Calculated properties

L21 GaTiNi$_{2}$ / DFT-r2SCAN / average Ni Bader charge: -0.70 e / average Ti Bader charge: 1.41 e / average Ga Bader charge: -0.02 e
PdNi$_{5}$Te$_{12}$ (space group C2/m, monoclinic) / r2SCAN+rVV10 / average Ni Bader charge: 0.08 e / average Pd Bader charge: -0.19 e / average Te Bader charge: -0.02 e
Sc5SnSe4 (space group I4/m) / DFT-r2SCAN / average Sc Bader charge: 1.58 e / average Sn Bader charge: -1.79 e / average Se Bader charge: -1.53 e
Sc3Hf2 (space group C2/c) / DFT-r2SCAN / average Sc Bader charge: 1.08 e / average Hf Bader charge: -1.62 e
Sc$_{4}$PN$_{2}$ (space group Cmcm, orthorhombic) / DFT-r2SCAN / average Sc Bader charge: 1.56 e / average P Bader charge: -2.08 e / average N Bader charge: -2.01 e
HfO2 (space group P42/nmc) / DFT-r2SCAN / average Hf Bader charge: 2.74 e / average O Bader charge: -1.37 e
ZrGe$_{2}$O$_{6}$ (space group C2/c, monoclinic) / DFT-r2SCAN / average Zr Bader charge: 2.72 e / average Ge Bader charge: 2.55 e / average O Bader charge: -1.30 e
ZnMgY (space group P-62m, hexagonal) / DFT-r2SCAN / average Y Bader charge: 1.49 e / average Mg Bader charge: 1.22 e / average Zn Bader charge: -2.71 e
FeTaSi (space group P2$_{1}$/m, monoclinic) / DFT-r2SCAN / average Ta Bader charge: 1.14 e / average Fe Bader charge: -0.17 e / average Si Bader charge: -0.97 e
W$_{2}$CeTlO$_{8}$ (space group C2/c, monoclinic) / r2SCAN+U / average Tl Bader charge: 0.85 e / average Ce Bader charge: 2.26 e / average W Bader charge: 3.13 e / average O Bader charge: -1.17 e
UCr$_{2}$Na$_{3}$S$_{6}$ (space group C2/m, monoclinic) / DFT-r2SCAN / average Na Bader charge: 0.86 e / average Cr Bader charge: 1.36 e / average U Bader charge: 2.04 e / average S Bader charge: -1.22 e
Zn$_{4}$PtSc (space group P6/mmm, hexagonal) / DFT-r2SCAN / average Sc Bader charge: 1.56 e / average Pt Bader charge: -1.30 e / average Zn Bader charge: -0.07 e
RhMgCa$_{2}$Ba (space group P4/mmm, tetragonal) / DFT-r2SCAN / average Ba Bader charge: 0.76 e / average Ca Bader charge: 1.10 e / average Mg Bader charge: 0.87 e / average Rh Bader charge: -3.79 e
TlNa$_{3}$At$_{4}$ (space group Cmmm, orthorhombic) / r2SCAN+rVV10 / average Na Bader charge: 0.86 e / average Tl Bader charge: 0.51 e / average At Bader charge: -0.77 e
Ba5LaTe6 (space group C2/m) / r2SCAN+rVV10 / average Ba Bader charge: 1.36 e / average La Bader charge: 1.72 e / average Te Bader charge: -1.42 e
BiLaCaBaO$_{6}$ (space group P-1, triclinic) / DFT-r2SCAN / average Ba Bader charge: 1.57 e / average Ca Bader charge: 1.62 e / average La Bader charge: 2.12 e / average Bi Bader charge: 2.57 e / average O Bader charge: -1.31 e
CuAu6Al2 (space group Fmmm) / DFT-r2SCAN / average Cu Bader charge: 0.33 e / average Au Bader charge: -0.73 e / average Al Bader charge: 2.03 e
ZnNi$_{4}$Sr$_{2}$Ge$_{3}$ (space group P-4m2, tetragonal) / DFT-r2SCAN / average Sr Bader charge: 1.36 e / average Ni Bader charge: -0.39 e / average Zn Bader charge: 0.06 e / average Ge Bader charge: -0.40 e
Sn$_{4}$PdRh$_{2}$ (space group C2/m, monoclinic) / DFT-r2SCAN / average Rh Bader charge: -0.77 e / average Pd Bader charge: -0.60 e / average Sn Bader charge: 0.53 e
Al$_{2}$RuNi (space group P4/mmm, tetragonal) / DFT-r2SCAN / average Ni Bader charge: -1.44 e / average Ru Bader charge: -2.49 e / average Al Bader charge: 1.96 e
ZnHf$_{2}$B$_{2}$ (space group Cmmm, orthorhombic) / DFT-r2SCAN / average Hf Bader charge: 1.54 e / average Zn Bader charge: -0.78 e / average B Bader charge: -1.15 e
La$_{2}$NBr$_{2}$F (space group Ibam, orthorhombic) / DFT-r2SCAN / average La Bader charge: 2.01 e / average N Bader charge: -1.65 e / average Br Bader charge: -0.76 e / average F Bader charge: -0.84 e
Pt$_{4}$SrP$_{6}$ (space group C2/c, monoclinic) / DFT-r2SCAN / average Sr Bader charge: 1.45 e / average Pt Bader charge: -0.37 e / average P Bader charge: 0.01 e
NiC$_{4}$O$_{4}$·4H$_{2}$O (space group C2/c, monoclinic) / r2SCAN+U+rVV10 / average Ni Bader charge: 1.43 e / average H Bader charge: 0.63 e / average C Bader charge: 0.87 e / average O Bader charge: -1.25 e
Ta6VW (space group Cmmm) / DFT-r2SCAN / average Ta Bader charge: 0.10 e / average V Bader charge: 0.48 e / average W Bader charge: -1.06 e
RaPb5Br12 (space group C2/m) / r2SCAN+rVV10 / average Ra Bader charge: 1.59 e / average Pb Bader charge: 1.20 e / average Br Bader charge: -0.63 e
Co4ErB4 (space group P42/nmc) / DFT-r2SCAN / average Er Bader charge: 1.71 e / average Co Bader charge: -0.01 e / average B Bader charge: -0.42 e
Eu$_{2}$SmLiO$_{4}$ (space group Pnma, orthorhombic) / DFT-r2SCAN / average Li Bader charge: 0.87 e / average Sm Bader charge: 2.02 e / average Eu Bader charge: 1.53 e / average O Bader charge: -1.49 e
VAg$_{2}$RbS$_{4}$ (space group Ama2, orthorhombic) / r2SCAN+rVV10 / average Rb Bader charge: 0.87 e / average Ag Bader charge: 0.39 e / average V Bader charge: 1.56 e / average S Bader charge: -0.80 e
LaCeBe26 (space group F432) / DFT-r2SCAN / average La Bader charge: 1.32 e / average Ce Bader charge: 1.36 e / average Be Bader charge: -0.10 e
PtSc$_{4}$GeO (space group Cmcm, orthorhombic) / DFT-r2SCAN / average Sc Bader charge: 1.58 e / average Pt Bader charge: -2.68 e / average Ge Bader charge: -2.13 e / average O Bader charge: -1.51 e
Ni$_{2}$Zr$_{2}$Sc$_{3}$ (space group C2/m, monoclinic) / DFT-r2SCAN / average Sc Bader charge: 1.29 e / average Zr Bader charge: 0.27 e / average Ni Bader charge: -2.21 e